Compound  Symmetry  System  Method  Result
Ta5AlSi2  Fmmm  Pb substituting for Al, 1 in 4  r²SCAN+SOC  energy of substitution 2.12 eV
AuPd8Zn2  C2/m  (001) surface, 11.8 Å film  SevenNet-l3i5 (machine-learned potential)  surface energy γ 1.46 J/m2